crystal  symmetry  functional  compression modulus [GPa]
Zn3Al  I4/mmm  GGA-PBEsol  86
monoclinic N2Se3O  #9  rVV10  17
triclinic Mg2Cd2Zn2SeS5  #1  SevenNet-l3i5 (machine-learned potential)  56
tetragonal CaPt3B  #99  SevenNet-l3i5 (machine-learned potential)  156